Calculated properties

Compound; Symmetry; System; Method; Remark; Result
trigonal W2SeTe3; P-3m1; -; rVV10; -; E_form -0.07 eV per atom
trigonal Cu2Ir; P-3m1; -; PET-OMat-S (machine-learned potential); -; softest optical mode frequency at q = 0 (negative if unstable) 85.37 cm-1
tetragonal AgRbO; I4/mmm; (001) in-plane biaxial strain of -0.5%; r2SCAN meta-GGA; doubtful; direction-averaged hole mass mh (harmonic mean) 3.880 m_0
tetragonal Al2NaKTe4; I422; -; r2SCAN meta-GGA; -; E_form -0.89 eV per atom